DFT results

When ThZr₅C₅N (space group P2₁/m, no. 11) is calculated with r2SCAN, the volume per atom is 14 Å3/atom.

When InP₂O₂N₃ (space group Cm, no. 8) is calculated with r2SCAN, the magnetization M is 0.0 μB/atom.

When ScHf₁₅Ni₃₁InAl₁₆ (space group R3m, no. 160) is calculated with a learned potential, on a structure that the potential relaxed and DFT didn't, the volume of the MLFF-optimized structure without DFT optimization is 14.04 Å3/atom, the formation energy from a machine-learning potential on its own relaxed structure without DFT relaxation is -0.607 eV per atom and the MLP-predicted formation energy with respect to competing phases for a structure relaxed by the MLP only, without DFT is 43 meV atom⁻¹.

We ran r2SCAN on Zr₂Sn (space group Pnma, no. 62) and found that its bulk modulus B is 111 GPa.

We ran r2SCANh on CdSe₂ (space group Pnnm, no. 58) and found that its calculated minimum direct band gap is 1.34 eV, its calculated E_gap with SO coupling is 0.93 eV, its calculated density is 5.90 g cm⁻³ and its signed distance to the hull of all other phases (positive above) is 79 meV atom⁻¹.

When SrGa4Se7 (space group Pmn21) is calculated with r2SCAN, the ε∞ (r2SCAN) is 6.27.

When the point defect Cl_{S} in MgCd₂BeS₄ (space group C222₁, no. 20) is calculated with the study of a defect in HSE06 (with r2SCAN's lattice and size correction), the acceptor transition level of the defect above the valence band maximum (HSE06) is 2.78 eV, the deepest defect level from the nearest band edge (HSE06) is 0.54 eV and the HSE06 chlorine donor ionization energy is 0.54 eV.

When the point defect Cuᵢ in SrB₂O₃F₂ (space group P31m, no. 157) is calculated with the study of a defect (r2SCAN, against HSE06's band edges), the defect formation energy (DFE) with EF at the center of the band gap, under defect-favoring growth conditions is 4.32 eV and the mid-gap formation enthalpy ΔHf of the Cu interstitial (Δμ_Cu = 0 relative to the element) is 4.32 eV.